Calculated properties

formula & symmetry & method & net spin moment [Bohr magnetons per atom] \\
\hline
LuRu$_2$C$_2$ & P-3m1, trigonal & r²SCAN & 0.00 \\
BaMg$_4$GeAs$_2$ & P4/mmm, tetragonal & r2SCAN+rVV10 & 0.00 \\